First-principles data

compound & case & method & remark & relative enthalpy at 298 K (vs. separated reactants) [kJ/mol] \\
\hline
gas-phase ligand-exchange intermediate (reactants TaF$_5$ + Ga(CH$_3$)$_3$, products Ta(CH$_3$)F$_4$ + Ga(CH$_3$)$_2$F) & singlet, with both the reactant and the product bonds & PW6B95-D3(BJ)//ωB97X-D3(BJ) & not checked against measurements & -60.1 \\
the reactant complex of the gas-phase abstraction SnCl4 + SiCl3 → SnCl3 + SiCl4 & doublet & ωB97M-V//ωB97X-D3(BJ) & not checked against measurements & -10.5 \\
the reactant complex of the gas-phase protolysis Sn(CH3O)Cl + CH3OH → Sn(CH3O)2 + HCl & singlet & PBE0-D3(BJ)//ωB97X-D3(BJ) & not checked against measurements & -56.5 \\
reactant complex for gas-phase abstraction from Al(CH$_3$)$_2$Cl by GeH$_3$ to give Al(CH$_3$)$_2$ and GeH$_3$Cl & doublet spin state & r²SCAN-D4//ωB97X-D3(BJ) & not checked against measurements & -35.1 \\
reactant complex of the gas-phase protolysis Pt(CH3)(NH2)2Cp + NH3 → Pt(NH2)3Cp + CH4 & S = 0 & PW6B95-D3(BJ)//ωB97X-D3(BJ) & not checked against measurements & -28.6 \\
product complex for the gas-phase ligand-exchange reaction HfI$_4$ + Zn(C$_2$H$_5$)$_2$ → Hf(C$_2$H$_5$)I$_3$ + Zn(C$_2$H$_5$)I & S = 0 & ωB97M-V//ωB97X-D3(BJ) & not checked against measurements & -65.8 \\
the reactant complex of the gas-phase ligand exchange Sc(Me-amd)Cp2 + AlH3 → ScHCp2 + AlH2(Me-amd) & singlet; Me-amd: N,N'-dimethylacetamidinate & ωB97M-V//ωB97X-D3(BJ) & not checked against measurements & -107.3 \\
the product complex of the gas-phase reaction MoO2Br2 + Si(OH)3(Si(OH)3) → MoO2(Si(OH)3)Br + SiBr(OH)3 & singlet; second reactant: a molecular model of an oxygen vacancy, which is an Si-Si bond; surface modeled: silica & PW6B95-D3(BJ)//ωB97X-D3(BJ) & not checked against measurements & -74.2 \\
reactant complex of the gas-phase addition MoO2(acac)2 + BH3 → MoH(O)(BH2O)(acac)2 & singlet; acac: acetylacetonate & PW6B95-D3(BJ)//ωB97X-D3(BJ) & not checked against measurements & -88.6 \\
the reactant complex of the gas-phase ligand exchange Cu(dmap)2 + Al(CH3)3 → Cu(dmap)(CH3) + Al(dmap)(CH3)2 & doublet; dmap: 1-dimethylamino-2-propoxide & PBE0-D3(BJ)//ωB97X-D3(BJ) & not checked against measurements & -148.1 \\
pre-reaction complex of the gas-phase ligand exchange HfH$_3$Cl + AlH$_3$ → HfH$_4$ + AlH$_2$Cl & S = 0 & PW6B95-D3(BJ)//ωB97X-D3(BJ) & not checked against measurements & -190.7 \\
the product complex of the gas-phase ligand exchange MoO2(C2H5)Br + Zn(C2H5)2 → MoO2(C2H5)2 + Zn(C2H5)Br & singlet & PW6B95-D3(BJ)//ωB97X-D3(BJ) (ωB97X-V for some structures) & not checked against measurements & -115.0 \\
reactant complex of the gas-phase ligand exchange Al(CH3)F2 + Al(CH3)3 → Al(CH3)2F + Al(CH3)2F & S = 0 & ωB97M-V//ωB97X-D3(BJ) & not checked against measurements & -86.9 \\
pre-reaction complex of the gas-phase ligand exchange IrHF$_5$ + BH$_3$ → IrH$_2$F$_4$ + BH$_2$F & spin multiplicity 4 & r²SCAN-D4//ωB97X-D3(BJ) & not checked against measurements; strong spin-orbit coupling is left out & -89.7 \\
the product complex of the gas-phase ligand exchange RuF5 + GeH4 → RuHF4 + GeH3F & quartet & ωB97M-V//ωB97X-D3(BJ) & not checked against measurements & -213.8 \\
entrance-channel complex of gas-phase protonolysis, AlH(CH$_3$)$_2$ + (CH$_3$)$_3$CNH$_2$ → AlH((CH$_3$)$_3$CNH)(CH$_3$) + CH$_4$ & S = 0 & ωB97M-V//ωB97X-D3(BJ) & not checked against measurements & -116.0 \\
encounter complex Sb(N(CH$_3$)$_2$)3·O preceding the gas-phase abstraction that forms Sb(CH$_3$NCH$_2$)(N(CH$_3$)$_2$)2 + OH & spin triplet & ωB97M-V//ωB97X-D3(BJ) & not checked against measurements & -142.0 \\
entrance-channel complex of the protolysis InCl$_3$(g) + CH$_3$CH(CH$_3$)OH(g) → In(CH$_3$CH(CH$_3$)O)Cl$_2$(g) + HCl(g) & S = 0 & r²SCAN-D4//ωB97X-D3(BJ) & not checked against measurements & -101.4 \\
an intermediate of the gas-phase ligand exchange WBr5 + TiCl4 → WBr4Cl + TiBrCl3 & doublet, with both the old and the new bonds & r²SCAN-D4//ωB97X-D3(BJ) & not checked against measurements; strong spin-orbit coupling is left out & -14.1 \\
reactant complex of the gas-phase protolysis SiH3N(CH3)2 + CH3C(O)OH → SiH2(N(CH3)2)(OC(CH3)(O)) + H2 & S = 0 & PW6B95-D3(BJ)//ωB97X-D3(BJ) & not checked against measurements & -32.5 \\
the reactant complex of the gas-phase protolysis YCp3 + CH3OH → Y(CH3O)Cp2 + CpH & singlet & ωB97M-V//ωB97X-D3(BJ) & not checked against measurements & -63.6 \\
the reactant complex of the gas-phase abstraction Al(N(CH3)2)3 + CH3 → Al(CH3NCH2)(N(CH3)2)2 + CH4 & doublet & ωB97M-V//ωB97X-D3(BJ) & not checked against measurements & -82.1 \\
pre-reaction complex of the gas-phase ligand exchange MoHCl$_4$ + BH$_3$ → MoH$_2$Cl$_3$ + BH$_2$Cl & doublet spin state & PBE0-D3(BJ)//ωB97X-D3(BJ) (ωB97X-V for some structures) & not checked against measurements & -88.7 \\
reactant complex of the gas-phase oxidative addition Rh(Me-amd)(CO) + HF → RhH(Me-amd)F(CO) & singlet; Me-amd: N,N'-dimethylacetamidinate & ωB97M-V//ωB97X-D3(BJ) & not checked against measurements & -41.1 \\
an intermediate of the gas-phase ligand exchange W(CH3)F5 + Al(CH3)3 → W(CH3)2F4 + Al(CH3)2F & singlet, with both the old and the new bonds & ωB97M-V//ωB97X-D3(BJ) & not checked against measurements & -88.5 \\
the reactant complex of the gas-phase abstraction Mo(N(CH3)2)4 + CH3 → Mo(CH3NCH2)(N(CH3)2)3 + CH4 & doublet & r²SCAN-D4//ωB97X-D3(BJ) & not checked against measurements & -122.4 \\
product complex for the gas-phase ligand-exchange reaction SnCl$_2$ + GeH$_4$ → SnHCl + GeH$_3$Cl & S = 0 & PW6B95-D3(BJ)//ωB97X-D3(BJ) & not checked against measurements & 44.8 \\
product complex of the gas-phase protolysis Ru(C2H5)Cp(CO)2 + CH3CH2OH → Ru(CH3CH2O)(C2H5)(CO)2 + CpH & S = 0 & PW6B95-D3(BJ)//ωB97X-D3(BJ) & not checked against measurements & 107.9 \\
product complex of the gas-phase protolysis Ir(EtCp)(CO)2 + HI → IrI(CO)2 + EtCpH & singlet; EtCpH: 1-ethylcyclopentadiene & PW6B95-D3(BJ)//ωB97X-D3(BJ) & not checked against measurements & -52.6 \\
reactant complex of the gas-phase ligand exchange YCp3 + AlCl3 → YCp2Cl + AlCpCl2 & S = 0 & PBE0-D3(BJ)//ωB97X-D3(BJ) & not checked against measurements & -95.2 \\
reactant complex of the gas-phase oxidative addition Cu(acac) + SiH2Cl2 → CuH(SiHCl2)(acac) & singlet; acac: acetylacetonate & r²SCAN-D4//ωB97X-D3(BJ) & not checked against measurements & -75.4 \\
reactant complex of the gas-phase abstraction Ru(C2H5)Cp(CO)2 + O → Ru(C2H4)Cp(CO)2 + OH & spin triplet & r²SCAN-D4//ωB97X-D3(BJ) & not checked against measurements & -56.9 \\